crystal  system  functional  remark  result
substitutional C on the O site plus added H near the a-SiO2/a-InGaZnO4 heterointerface (interface model 2)  in the amorphous SiO2, 1.7 Å away from interface 1  HISS  one site in one model; the passivant doesn't stay bonded at the defect; a nearby site is lower; a lower state of another sort isn't counted; includes a wider rearrangement of the stack; an unsure charge correction; the same calculation in HSE06 missed its lab check  Fermi level above the amorphous InGaZnO4 VBM at which charge states +5 and +4 have equal formation energy 1.83 eV
substitutional N on an O site with added H near the amorphous Al2O3/amorphous InGaZnO4 interface  in the amorphous Al2O3, 2.7 Å away from interface 1  r²SCAN  one site in one model; one charge is only metastable; the passivant doesn't stay bonded at the defect; includes a wider rearrangement of the stack; an unsure charge correction; its depth differs with its charge; the same calculation in HSE06 missed its lab check  Fermi level above the amorphous InGaZnO4 VBM at which charge states +5 and +4 have equal formation energy 1.60 eV
Zn substituting for Hf near the a-HfO2/a-InGaZnO4 interface  distance to interface 2 = 1.3 Å, in a-HfO2, O coordination number 6  r²SCAN  one site in one model; a metastable level in HSE06; the glass itself may hold the carrier; includes a wider rearrangement of the stack; involves a charge at which the stack's own anions bond to each other; the same calculation in HSE06 missed its lab check  Fermi level above the amorphous InGaZnO4 VBM at which charge states +2 and +1 have equal formation energy 0.65 eV; Fermi level above the amorphous InGaZnO4 VBM at which charge states +1 and 0 have equal formation energy 0.76 eV; Fermi level above the amorphous InGaZnO4 VBM at which charge states 0 and -1 have equal formation energy 1.26 eV